Crystal; Space group; Method; Result
cubic CuInGa; No. 216; r2SCAN meta-GGA; "plasma frequency 8.78 eV; rms electron group velocity at EF 13.2 ×10⁵ m/s; ρ0λ product 8.61 ×10⁻¹⁶ Ω m²"
monoclinic La₄Pt₃Au₅; No. 6; r2SCAN meta-GGA; "plasma frequency 3.10 eV; rms electron group velocity at EF 4.36 ×10⁵ m/s; ρ0λ product 23.8 ×10⁻¹⁶ Ω m²; ħω_p,min 2.79 eV; maximum Drude plasma frequency 3.43 eV; ρλ along the most favorable axis 19.3 ×10⁻¹⁶ Ω m²"
tetragonal Zr₅Zn₂Sb; No. 140; r2SCAN meta-GGA; "plasma frequency 2.09 eV; rms electron group velocity at EF 2.33 ×10⁵ m/s; ρ0λ product 29.5 ×10⁻¹⁶ Ω m²; ħω_p,min 1.97 eV; maximum Drude plasma frequency 2.31 eV; ρλ along the most favorable axis 25.3 ×10⁻¹⁶ Ω m²"
Ti3Ni2Ru; P4/mmm; r2SCAN meta-GGA; "plasma frequency 3.69 eV; rms electron group velocity at EF 2.91 ×10⁵ m/s; ρ0λ product 11.7 ×10⁻¹⁶ Ω m²; ħω_p,min 2.48 eV; maximum Drude plasma frequency 4.17 eV; ρλ along the most favorable axis 8.80 ×10⁻¹⁶ Ω m²"
rhombohedral LaMo₆Te₈; No. 148; r²SCAN+rVV10; "plasma frequency 1.19 eV; rms electron group velocity at EF 1.31 ×10⁵ m/s; ρ0λ product 51.5 ×10⁻¹⁶ Ω m²; ħω_p,min 1.16 eV; maximum Drude plasma frequency 1.26 eV; ρλ along the most favorable axis 46.8 ×10⁻¹⁶ Ω m²"
tetragonal CaRuIrGa₂; No. 129; r2SCAN meta-GGA; "plasma frequency 4.11 eV; rms electron group velocity at EF 5.21 ×10⁵ m/s; ρ0λ product 16.0 ×10⁻¹⁶ Ω m²; ħω_p,min 3.12 eV; maximum Drude plasma frequency 4.52 eV; ρλ along the most favorable axis 12.8 ×10⁻¹⁶ Ω m²"
Fe6CoRh; P4/mmm; r2SCAN meta-GGA; "plasma frequency 5.42 eV; rms electron group velocity at EF 6.45 ×10⁵ m/s; ρ0λ product 12.6 ×10⁻¹⁶ Ω m²; ħω_p,min 5.38 eV; maximum Drude plasma frequency 5.50 eV; ρλ along the most favorable axis 12.1 ×10⁻¹⁶ Ω m²"
monoclinic Sr₂LuRhO₆; No. 14; r2SCAN meta-GGA; "plasma frequency 1.62 eV; rms electron group velocity at EF 1.87 ×10⁵ m/s; ρ0λ product 39.0 ×10⁻¹⁶ Ω m²; ħω_p,min 1.56 eV; maximum Drude plasma frequency 1.69 eV; ρλ along the most favorable axis 36.3 ×10⁻¹⁶ Ω m²"
monoclinic Zr₄CoNiBi₂; No. 6; r2SCAN meta-GGA; "plasma frequency 1.96 eV; rms electron group velocity at EF 2.30 ×10⁵ m/s; ρ0λ product 32.9 ×10⁻¹⁶ Ω m²; ħω_p,min 1.80 eV; maximum Drude plasma frequency 2.16 eV; ρλ along the most favorable axis 28.4 ×10⁻¹⁶ Ω m²"
orthorhombic V₁₅Mn; No. 65; r2SCAN meta-GGA; "plasma frequency 5.26 eV; rms electron group velocity at EF 3.25 ×10⁵ m/s; ρ0λ product 6.32 ×10⁻¹⁶ Ω m²; ħω_p,min 4.13 eV; maximum Drude plasma frequency 6.45 eV; ρλ along the most favorable axis 4.18 ×10⁻¹⁶ Ω m²"
tetragonal TiAgAu; No. 129; r2SCAN meta-GGA; "plasma frequency 4.23 eV; rms electron group velocity at EF 5.02 ×10⁵ m/s; ρ0λ product 14.8 ×10⁻¹⁶ Ω m²; ħω_p,min 2.90 eV; maximum Drude plasma frequency 4.76 eV; ρλ along the most favorable axis 11.9 ×10⁻¹⁶ Ω m²"
tetragonal Y₂Pt₄AgGe₃; No. 115; r2SCAN meta-GGA; "plasma frequency 3.83 eV; rms electron group velocity at EF 3.70 ×10⁵ m/s; ρ0λ product 14.1 ×10⁻¹⁶ Ω m²; ħω_p,min 3.15 eV; maximum Drude plasma frequency 4.13 eV; ρλ along the most favorable axis 11.8 ×10⁻¹⁶ Ω m²"
hexagonal MoSn₂; No. 180; r2SCAN meta-GGA; "plasma frequency 2.43 eV; rms electron group velocity at EF 3.35 ×10⁵ m/s; ρ0λ product 29.8 ×10⁻¹⁶ Ω m²; ħω_p,min 1.58 eV; maximum Drude plasma frequency 2.75 eV; ρλ along the most favorable axis 23.7 ×10⁻¹⁶ Ω m²"
Sr3La2Pt4Zn2; P-3m1; r²SCAN+rVV10; "plasma frequency 2.79 eV; rms electron group velocity at EF 4.38 ×10⁵ m/s; ρ0λ product 31.4 ×10⁻¹⁶ Ω m²; ħω_p,min 2.13 eV; maximum Drude plasma frequency 3.07 eV; ρλ along the most favorable axis 27.2 ×10⁻¹⁶ Ω m²"
monoclinic HfMn₂Pd₈; No. 12; r2SCAN meta-GGA; "plasma frequency 2.84 eV; rms electron group velocity at EF 3.27 ×10⁵ m/s; ρ0λ product 23.8 ×10⁻¹⁶ Ω m²; ħω_p,min 2.45 eV; maximum Drude plasma frequency 3.32 eV; ρλ along the most favorable axis 21.2 ×10⁻¹⁶ Ω m²"
monoclinic Ni₄Ge₃As₉; No. 8; r2SCAN meta-GGA; "plasma frequency 2.22 eV; rms electron group velocity at EF 3.63 ×10⁵ m/s; ρ0λ product 38.0 ×10⁻¹⁶ Ω m²; ħω_p,min 1.52 eV; maximum Drude plasma frequency 2.73 eV; ρλ along the most favorable axis 26.0 ×10⁻¹⁶ Ω m²"
Mg6AuZn2; P-3m1; r2SCAN meta-GGA; "plasma frequency 6.55 eV; rms electron group velocity at EF 10.2 ×10⁵ m/s; ρ0λ product 12.3 ×10⁻¹⁶ Ω m²; ħω_p,min 5.92 eV; maximum Drude plasma frequency 6.85 eV; ρλ along the most favorable axis 11.4 ×10⁻¹⁶ Ω m²"
rhombohedral Sc₂HfRh₄Zn; No. 166; r2SCAN meta-GGA; "plasma frequency 3.26 eV; rms electron group velocity at EF 5.25 ×10⁵ m/s; ρ0λ product 26.9 ×10⁻¹⁶ Ω m²; ħω_p,min 3.17 eV; maximum Drude plasma frequency 3.30 eV; ρλ along the most favorable axis 26.1 ×10⁻¹⁶ Ω m²"
monoclinic Ca₂YMgTe₄; No. 10; r²SCAN+rVV10; "plasma frequency 2.91 eV; rms electron group velocity at EF 5.51 ×10⁵ m/s; ρ0λ product 33.0 ×10⁻¹⁶ Ω m²; ħω_p,min 2.42 eV; maximum Drude plasma frequency 3.28 eV; ρλ along the most favorable axis 27.6 ×10⁻¹⁶ Ω m²"
orthorhombic Ta₂Nb₃Al; No. 65; r2SCAN meta-GGA; "plasma frequency 4.44 eV; rms electron group velocity at EF 3.59 ×10⁵ m/s; ρ0λ product 9.88 ×10⁻¹⁶ Ω m²; ħω_p,min 3.63 eV; maximum Drude plasma frequency 5.43 eV; ρλ along the most favorable axis 6.89 ×10⁻¹⁶ Ω m²"
orthorhombic La₂Mg₄CoPd; No. 38; r2SCAN meta-GGA; "plasma frequency 2.59 eV; rms electron group velocity at EF 3.45 ×10⁵ m/s; ρ0λ product 28.3 ×10⁻¹⁶ Ω m²; ħω_p,min 1.76 eV; maximum Drude plasma frequency 3.31 eV; ρλ along the most favorable axis 19.1 ×10⁻¹⁶ Ω m²"
tau-MnAl; P4/mmm; r2SCAN meta-GGA; "plasma frequency 4.15 eV; rms electron group velocity at EF 5.04 ×10⁵ m/s; ρ0λ product 15.2 ×10⁻¹⁶ Ω m²; ħω_p,min 3.32 eV; maximum Drude plasma frequency 5.44 eV; ρλ along the most favorable axis 9.35 ×10⁻¹⁶ Ω m²"
tetragonal Sc₂Ni₂Ag; No. 127; r2SCAN meta-GGA; "plasma frequency 4.10 eV; rms electron group velocity at EF 3.75 ×10⁵ m/s; ρ0λ product 12.1 ×10⁻¹⁶ Ω m²; ħω_p,min 3.99 eV; maximum Drude plasma frequency 4.31 eV; ρλ along the most favorable axis 11.6 ×10⁻¹⁶ Ω m²"
tetragonal Sc₃Nb; No. 139; r2SCAN meta-GGA; "plasma frequency 2.37 eV; rms electron group velocity at EF 2.40 ×10⁵ m/s; ρ0λ product 24.4 ×10⁻¹⁶ Ω m²; ħω_p,min 2.14 eV; maximum Drude plasma frequency 2.78 eV; ρλ along the most favorable axis 18.6 ×10⁻¹⁶ Ω m²"